## I adatom on Ru(0001) precovered with 2.0 CH2CHCHCH2 per nm², slab cell with a surface area of 1.02 nm²
optB88-vdW//rev-vdW-DF2 results
remark: the same calculation in rev-vdW-DF2 missed its lab check on clean surfaces
adsorption energy E_ads (negative = bound): -3.67 eV
weakening of adsorption relative to the clean surface (positive if weaker): -0.07 eV

## reaction Co(tmeda)Cl2* → Co(CH3N(CH2)CH2CH2N(CH3)CH3)Cl2* + H* on Si-terminated CoSi2(111) precovered with 8.1 Cl per nm², 1.49 nm² cell, tmeda: tetramethylethylenediamine
harmonic transition-state theory on rev-vdW-DF2 results
remark: this method missed its lab check on clean surfaces' barriers; the surface itself rearranges; the barrier may be far too high, as the path may not begin at the reactant's lowest pose; may be too fast, as any rise to the separated fragments isn't counted
lg(k_fwd/s⁻¹) at 200 °C: -12.9
lg(k_fwd/s⁻¹) at 300 °C: -8.7
lg(k_fwd/s⁻¹) at 400 °C: -5.7

## amorphous Ga-Zn oxide (Ga:Zn = 1:2), Zn atom (bonded to 4 O; 3.96 Å from the defect) at an O vacancy with one H 4.0 Å away (charge -1; as H on metal; the missing O was bonded to 1 Ga and 2 Zn; the metals nearest to the vacant site are Zn at 1.4 Å, Zn at 1.7 Å, Ga at 2.1 Å, Ga at 3.1 Å and Zn at 3.2 Å)
LAK on r2SCAN geometries results
remark: such values missed their lab check; a learned potential made the glass; metals trap two of the electrons, and in HSE06 such forms are almost never as stable as charge +1
⁶⁷Zn quadrupole coupling C_Q (eQV_zz/h): 25.2 MHz

## the reactant complex of the gas-phase ligand exchange TiH3Cl + BH3 → TiH4 + BH2Cl, singlet
ωB97M-V//ωB97X-D3(BJ) results
remark: not checked against measurements
relative enthalpy at 298 K (vs. separated reactants): -231.8 kJ mol⁻¹

## adsorbate-free Ir(111) surface, ordered monolayer of the alcohol C10H5F17O (R-OH → RO* + ½ H2, R = 1H,1H,2H,2H-perfluorodecyl), 2.62 molecules per square nanometre, with 1 in the computational cell
rev-vdW-DF2 results
remark: this kind of calculation missed its lab check; such tilts were far too large
chain tilt angle from the surface normal: 48 deg

## α-alumina (R-3c), lanthanum at the aluminum position next to lanthanum at the aluminum position, charge -1, spin 1/2, about C1 symmetry, nucleus: O with 4 Al at 1.87 to 2.04 Å, 3.04 Å from the atom with the most spin
hybrid DFT (HSE06) results
integrated p spin density inside the atomic PAW sphere: 0.003 electrons

## monoclinic ZrO2 (P21/c), Sr on Zr's site next to a vacancy of O, charge +1, spin 1/2, on the O site with 3 Zr at a mean 2.09 Å, about C1 symmetry, nucleus: Zr with 7 O at 2.04 to 2.19 Å, 2.17 Å from the atom with the most spin
hybrid DFT (HSE06) results
remark: this charge is never the stable one; the isotropic part is numerically unsure by about 3 MHz; the isotropic part lacks core polarization
⁹¹Zr isotropic hyperfine coupling constant: 13.2 MHz

## bond-breaking step Mo(PF3)2* → Mo(PF3)* + PF3* on the Mo/Si-terminated (110) slab of tetragonal MoSi2
harmonic transition-state theory on RPBE//rev-vdW-DF2 results
remark: a ligand is bound by another atom than usual; no saddle was found on the path
lg(k_fwd/s⁻¹) at 200 °C: 12.4
lg(k_fwd/s⁻¹) at 300 °C: 12.7
lg(k_fwd/s⁻¹) at 400 °C: 12.8
log10 of the reverse rate coefficient in s⁻¹ per surface site at 300 °C, for unit coverages of the reacting species: 10.7

## the aqueous cleavage of the Ge-Si bond of Ge(OH)-Si at a corner of a ten-atom cage cut from silicon and capped with H, as on a (111) face, with Si elsewhere (a cluster model of SiGe) by OH⁻, 3 further explicit waters, etchant at 1 mol/L, associative path
ωB97M-V/SMD//B3LYP-D4 results
remark: this method missed its lab check; the change with temperature is unreliable; ωB97M-V's barriers for Ge and SiGe are far above those from measured etch rates
largest free energy barrier at 80 °C measured from the reactants or any preceding minimum: 107.8 kJ mol⁻¹
log10 k (Eyring, per bond, k in s⁻¹, 80 °C, 1 M etchant): -3.1

## reaction Ni(CH2CHCH2)(Cp)* → Ni(CH2CCH2)(Cp)* + H* on Ni-terminated δ-Ni2Si(100) (axes b < a < c) precovered with 13.4 Si per nm², slab cell with a surface area of 1.05 nm²
optB88-vdW//rev-vdW-DF2 results
remark: the same calculation in rev-vdW-DF2 missed its lab check on clean surfaces' barriers; the surface itself rearranges
forward activation barrier from the adsorbed reactant: 2.54 eV
apparent activation barrier, referenced to the gas-phase reactant: 0.21 eV

## InN (P63mc) with Si on 1.39% of the In sites (4.5×10²⁰ cm⁻³), periodic array of neutral dopants, at the undoped r2SCAN lattice, no spin-orbit coupling
LAK on r2SCAN geometries results
remark: the same calculation in HSE06 missed its lab check
computed ΔEg (undoped host, same electron density, jellium background): -0.009 eV
blue shift of the absorption edge of the undoped host at the same electron concentration in jellium: 1.274 eV
optical effective mass for the same electron doping modelled by a uniform neutralising background instead of dopants: 0.325 m_e
unscreened Drude plasma energy with the dopants replaced by jellium at the same free-electron density: 1.37 eV

## substrate-free Hf0.5Zr0.5O2 film 6 cation layers thick, cut parallel to the (001) plane of the monoclinic P21/c crystal, Hf and Zr in alternate planes, 2×1 cell, bare, doped with 1 Y for Hf and 1 interstitial H per 53 Å² cell, dopants in the outermost cation layer at the face with the lower vacuum level before doping
r2SCAN+rVV10 results
remark: not checked against measurements
average effective coordination number of Y: 4.8
average Y bond length: 2.205 Å
average Bader effective charge of Y: 2.24 e
minimum Y–H distance: 3.09 Å
bond-vector change averaged over bonds far from the dopants: 0.02 Å

## elementary step Al(CH3)3* → Al(CH3)2* + CH3* over the Al termination of Al3Ti(110) in the presence of preadsorbed fluorine (15.0 atoms/nm²), slab cell with a surface area of 1.4 nm²
r2SCAN+rVV10//rev-vdW-DF2 results
remark: the same calculation in rev-vdW-DF2 missed its lab check on clean surfaces' barriers; the surface itself rearranges; the layer has a lower arrangement that the search missed; the saddle has no imaginary mode on a rigid slab; may include a further rebuilding of the surface; the saddle is mainly another motion than the bond's breaking
forward activation barrier from the adsorbed reactant: 0.62 eV

## amorphous In-Ga oxide (In:Ga = 1:2), Ga atom (neighbours O at 1.81, 1.84, 1.85 and 1.89 Å; nearest metal Ga at 2.91 Å), defect-free, quenched sample 4
LAK ΔSCF on r2SCAN geometries results
remark: not checked against measurements; a learned potential made the glass
Ga 2p XPS binding energy shift vs. the mean over Ga atoms in the defect-free film: -0.26 eV

## scission of TiO* into Ti* and O* on a TiN(100) surface exposing both N and Ti
rev-vdW-DF2 results
stretched Ti-O bond length in the TS geometry (bond breaking): 4.01 Å
abs(ν_imag) at the TS, rigid slab: 78 1/cm
Bader charge on the adsorbate in the transition state (net): -0.31 e
zero-point vibrational energy correction to the forward reaction barrier: -0.02 eV

## cubic nickel disilicide (NiSi2) (Fm-3m), Mn solute, chemical potentials bounded by the elemental phases or spontaneous vacancy formation, competing compounds not considered
optB86b-vdW on r2SCAN geometries results
remark: not checked against measurements
equilibrium activation energy for diffusion by the interstitial mechanism, relative to its most stable site (Ni-rich limit): 4.29 eV
equilibrium activation energy for diffusion by the interstitial mechanism, relative to its most stable site (Si-rich limit): 5.10 eV

## a single Ag adatom at a B step (with a triangular microfacet) of Zr(0001)
r2SCAN+rVV10 results
remark: this method missed its lab check on metal adatoms; the slab's magnetism may be an artefact
adsorption energy at the base of the step, with respect to an isolated atom (negative means binding): -3.528 eV

## a shorted capacitor of wurtzite Al0.67Sc0.33N (0001) between Si-ended CoSi2(111) electrodes, 8 cation planes thick, ordered alloy with zigzag chains of the rarer cation, fluorite-type CoSi2 strained to fit the film, abrupt single-domain model, polarized from bottom to top, with one N vacancy in the outermost layer at the bottom interface, one per 83 Å², neutral cell, planes counted from the interface that the polarization points away from
r2SCAN+rVV10 results
remark: not checked against measurements; an electrode reconstructed
Fermi-level density of states of cation layer 7: 0.0035 per eV per cation
Fermi-level density of states of cation layer 8: 0.032 per eV per cation

## trigonal Ni2Al3 (P-3m1), N at a vacancy of Ni near Ni on Al's site, replacing one 1a Al atom
DFT (r2SCAN) results
remark: not checked against measurements
formation energy relative to that of off-center N on Al's site, at the 1a Al site: -0.91 eV

## amorphous oxide with a metal composition of In:Ga:Zn = 3:2:1, O atom (of a hydroxyl; neighbours Ga at 1.87 Å (which has 4 O), In at 2.07 Å (6 O); H at 1.019 Å; 1.02 Å from the defect) at interstitial H (charge +1; as a hydroxyl; nearest metals Ga at 2.4 Å, In at 2.6 Å, In at 2.9 Å, In at 2.9 Å and In at 3.1 Å), spectrum broadened by 1 eV, photon energies calibrated using the experimental ZnO peak
LAK with a full core hole on r2SCAN geometries results
remark: not checked against measurements; a learned potential made the glass; includes a lasting rearrangement of the glass
oxygen K-edge photoabsorption cross section at peak 1 of 2: 0.77 Mb
O K-edge XAS intensity at the top of peak 2 of 2 (as a cross section): 1.30 Mb

## HfZrO4 (Pc), Y on Zr's site next to interstitial H, polar orthorhombic phase, Hf and Zr in alternate (001) planes, charge -1, spin 1/2, about C1 symmetry, nucleus: O with 2 Hf at 2.13 to 2.28 Å and 2 Zr at 2.14 to 2.21 Å, 2.21 Å from the atom with the most spin
r2SCAN on HSE06 geometries results
remark: this charge is never the stable one; in a test radical the isotropic part was over 25% off the all-electron value
isotropic hyperfine parameter a for ¹⁷O: -15.4 MHz
¹⁷O dipolar hyperfine coupling T (A∥ = a_iso + 2T): -6.13 MHz

## amorphous In-Zn-O with In:Zn = 2:1, O atom (bonded to 1 In and 2 Zn; to 1 In and 3 Zn without the defect; 2.39 Å from the defect) at an O vacancy holding two H (charge +2; as one H on metal and a hydroxyl; the missing O was bonded to 1 In and 2 Zn; nearest metals Zn at 1.7 Å, In at 2.1 Å, Zn at 2.5 Å, In at 3.4 Å and In at 3.5 Å)
DFT (r2SCAN) results
remark: such values missed their lab check; a learned potential made the glass
oxygen-17 quadrupolar coupling C_Q: 3.71 MHz
asymmetry ηQ of the quadrupole coupling tensor: 0.89

## amorphous Ga-Zn oxide (Ga:Zn = 1:5), O atom (neighbours Ga at 1.88 Å (which has 4 O), Zn at 1.93 Å (4 O), Zn at 2.09 Å (4 O), Zn at 2.10 Å (4 O); 1.54 Å from the defect) at an O vacancy (charge +2; the missing O was bonded to 1 Ga and 3 Zn; nearest metals Zn at 1.8 Å, Zn at 2.1 Å, Zn at 2.3 Å, Ga at 2.5 Å and Zn at 3.2 Å), 1 eV broadening, energy scale calibrated to ZnO's measured peak
r2SCAN with a full core hole results
remark: such values missed their lab check; a learned potential made the glass
O K-edge onset energy (σ = 0.25 Mb): 532.34 eV
centre of gravity of the oxygen K-edge X-ray absorption spectrum over 528–548 eV: 538.69 eV
O K-edge NEXAFS peak energy (sole peak): 534.4 eV

## excess Zn atom in non-crystalline Hf41Si11N48, inserted into the largest voids, then relaxed, average over sites
DFT (r2SCAN) results
remark: this method missed its lab check; a learned potential made the glass; some hops don't start from their lowest state; other atoms move most in some hops; single hops understate the barrier to diffusion
migration barrier of the lowest-energy single hop, relative to its starting site: 0.98 eV
insertion energy at the transition state of the easiest hop, with respect to bulk Zn: 1.78 eV

## argutite (germanium dioxide), cobalt at the germanium position, net spin moment: 2 μB for charge -1, 3 μB for charge -2, metastable defect configuration for charge -1
DD-r2SCAN results
remark: a lower electronic state was found; such barriers missed their lab check, and real ones can be far lower
classical thermal barrier for electron capture from the 1D configuration-coordinate model, starting charge state -1: 0.13 eV
ΔEb for e⁻ capture (Marcus), initial charge state -1: 0.16 eV
hole capture barrier from Marcus theory (initial charge state -2): 0.76 eV

## sphalerite-type ZnO with Zr occupying 2.08% of the cation sublattice and compensating vacancies occupying 2.08% of it, zero external stress, random alloy modelled by one Zn46ZrO48 SQS
r2SCAN+rVV10 results
remark: not checked against measurements
cell length a: 4.549 Å

## Al-site Ti in the Σ5 (210)/[001] symmetric tilt GB of NiAl with the CsCl structure, solute coverage of 1.36 nm⁻²
DFT-PBEsol results
remark: not checked against measurements
energy of segregation from the same kind of site in bulk NiAl to the most stable site (negative if bound): -0.56 eV

## tetragonal zirconium silicate (ZrSiO4) (I4_1/amd), aluminum at the silicon position, charge 0, spin 1/2, about Cs symmetry, nucleus: Si with 4 O at 1.62 to 1.63 Å, 3.55 Å from the atom with the most spin, mean of 2 alike
r2SCAN on HSE06 geometries results
remark: a lower, rearranged state exists
∫(ρ↑ − ρ↓) dV over the atom's Voronoi cell: -0.001 electrons

## formation of Ti(SiHClF)F3 from TiF4 and SiHCl via gas-phase insertion
ωB97X-D3(BJ) results
Ti···F distance for the cleaved bond in the product: 3.45 Å
Mayer's bond order for the ruptured titanium-fluorine bond in the reaction product: 0.03
Ti-Si distance in the product (new bond): 2.55 Å
Mayer bond order of the new Ti-Si bond in the product: 0.93
Si-F distance in the product (new bond): 1.60 Å
Mayer bond order of the new Si-F bond in the product: 1.12

## monoclinic hafnium oxide, nitrogen at the oxygen position, threefold O site, charge +4, 1 unpaired electron(s), N relaxed off-site into an interstitial-plus-vacancy-like configuration
r2SCAN + T-matrix results
remark: not checked against measurements; the defect's scattering is probably a little low; a charged defect's resonance can depend on the cell's size; leaves out scattering by the defect's spin or reorientation; the host's anharmonic force constants fit less well than usual
f_res,min from the phonon scattering phase shifts, sharp or broad resonance: 5.1 THz

## wurtzite GaN (P63mc), Sn on Ga's site next to a vacancy of Ga, charge 0, spin 1, about Cs symmetry, nucleus: N with 3 Ga at 1.87 to 1.88 Å, 3.51 Å from the atom with the most spin
hybrid DFT (HSE06) results
integrated p spin density inside the atomic PAW sphere: 0.036 electrons

## the reaction Zr(CH3O)(MeCp)2(CH3)* → Zr(CH3O)(MeCp)(CH3)* + (MeCp)* on Al-terminated D023-ZrAl3(110)
RPBE//rev-vdW-DF2 results
remark: this method puts whole depositions too far uphill
reaction energy for separately adsorbed reactants and products: -0.54 eV